GGA-PBEsol gives Hf2MoIn in #123 an E_form of -0.2 eV atom⁻¹. HSE predicts that BaZn2O3 in #71 has a calculated band gap of 3.0 eV. PET-OMat-S (machine-learned potential) predicts that NbCo2B2 in #69 has a mean atomic volume of 10 Å³/atom. PBEsol+DMFT predicts that HfTi3S3Se5 in #156 has a largest lasting magnetic moment of any d shell in the paramagnetic regime of 0.045 μB, a largest instantaneous d-electron local moment of 1.461 μB and a quasiparticle mass renormalisation of 1.109.